DFT results

[r2SCAN meta-GGA] Ti4PN2S (P-6m2): absorption cross section per particle volume (C_abs/V) for a small sphere immersed in water, 400 to 700 nm = 18 μm²/μm³, absorption cross section per particle volume (C_abs/V) for a small sphere immersed in water, 700 to 1350 nm = 4.6 μm²/μm³
[r2SCAN meta-GGA] La2Ru2Si (C2/c): average QTAIM atomic volume of La = 22.4 Å³, average QTAIM atomic volume of Ru = 22.6 Å³, average QTAIM atomic volume of Si = 18.1 Å³
[r2SCAN+U] CsSrCrO4 (P21/m): mean net atomic charge of Cs from Bader analysis = 0.88 e, mean net atomic charge of Sr from Bader analysis = 1.64 e, mean net atomic charge of Cr from Bader analysis = 2.04 e, mean net atomic charge of O from Bader analysis = -1.14 e
[r2SCAN+U] CoCrPaO6 (No. 2): mean net atomic charge of Co from Bader analysis = 1.47 e, mean net atomic charge of Cr from Bader analysis = 2.13 e, mean net atomic charge of Pa from Bader analysis = 2.99 e, mean net atomic charge of O from Bader analysis = -1.10 e
[r2SCAN meta-GGA] SrPd5Te2 (No. 71): real permittivity ε′ at 633 nm = -0.35, imaginary permittivity ε″ at 633 nm = 10
[r2SCAN meta-GGA] CaEu2IrO6 (P21/c): shortest Ir–O bond length = 1.97 Å, shortest Ca–O bond length = 2.26 Å, shortest Eu–O bond length = 2.36 Å
[r2SCAN meta-GGA] K2Mg2Si2O7 (No. 162): stiffness matrix element C11 = 230 GPa, stiffness matrix element C12 = 69.9 GPa, stiffness matrix element C13 = 49.5 GPa, stiffness matrix element C33 = 309 GPa, stiffness matrix element C44 = 70.6 GPa, stiffness matrix element C15 = 17.2 GPa
[r2SCAN shifted to the HSE06 gap] SrTh(PO4)2 (No. 5): photon energy hν at the 1 per micron onset of direct absorption = 7.14 eV, calculated absorption onset energy minus bandgap = 0.12 eV, photon energy hν at the 10 per micron onset of direct absorption = 7.41 eV, α at 589 nm (direct transitions only) = 0.00 per μm, η_max of an ideal 0.5 μm thick solar cell (direct transitions only) = 0.0 %
[r2SCAN meta-GGA] Ir3Te2Se6 (No. 148), iridium-193 Mössbauer spectra: Ir isomer shift relative to Ir metal = -0.85 mm/s
[r2SCAN shifted to the HSE06 gap] LiLu(CN2)2 (No. 60): RI at 589 nm (along a) = 2.44, refractive index n along [010] at λ = 589 nm = 1.73, real part of the refractive index for E ∥ c at 589 nm = 1.74
[r2SCAN meta-GGA] Mg8Ag6Al (No. 148): mean net atomic charge of Mg from Bader analysis = 1.46 e, mean net atomic charge of Ag from Bader analysis = -2.11 e, mean net atomic charge of Al from Bader analysis = 0.96 e
[r2SCAN meta-GGA] anhydrous copper nitroprusside (CuFe(NO)(CN)5): mean atomic volume = 20 Å^3/atom